compound & symmetry & case & theory & result \\
\hline
Hf$_{2}$Sn & I4/mmm, #139 & cell parameters taken from Ti$_{2}$Sn & GGA-PBEsol & density of states within about 0.2 eV of the Fermi level 0.518 states/eV per atom; mean Fermi velocity 3.393 10⁵ m/s; Drude plasma energy (mean over directions) 3.100 eV; Drude plasma energy (in the basal plane) 2.833 eV; Drude plasma energy (along c) 3.576 eV; resistivity times mean free path, ρλ (mean over directions) 24.55 10⁻¹⁶ Ω m² \\
AuCsF$_{6}$Rb & Cm, #8 & +1% (010) biaxial strain & GGA-PBEsol & volume 18.3 Å³/atom \\
CaLaIrGa & Amm2 & - & HSE & density of states within about 0.2 eV of the Fermi level 0.521 states/eV per atom; mean Fermi velocity 4.414 10⁵ m/s; shear modulus (Hill average) 26.25 GPa; Young's modulus (Hill average) 68.62 GPa; Poisson's ratio (Hill average) 0.307; longitudinal speed of sound in a polycrystal 3.592 km/s \\
HfZrTi2Ge2Si6 & C2 & - & PET-MAD-S 1.6 (machine-learned potential) & bulk modulus 121 GPa \\
AlAu$_{2}$LiZn & P3m1, #156 & - & PBEsol+D3(BJ) & volume 16.1 Å³/atom \\
AgAuCaSr & Amm2, #38 & - & r²SCAN & density 6.366 g/cm³; mean distance to the nearest neighbour 3.045 Å; lattice constant a 4.672 Å; lattice constant b 4.231 Å; lattice constant c 11.42 Å; mean distance from the Ag site to its 2 nearest neighbours 2.877 Å \\
Mo$_{5}$Si$_{4}$Ti & P4/mmm, #123 & - & GGA-PBEsol & volume 14.1 Å³/atom \\
AlCaNi$_{3}$Zn & P2/m, #10 & uniaxial strain ∥ [100]: -1.5% & GGA-PBEsol & density of states within about 0.2 eV of the Fermi level 0.562 states/eV per atom; energy relative to the unstrained cell 1.484 meV/atom; uniaxial stress, positive in tension -2.195 GPa \\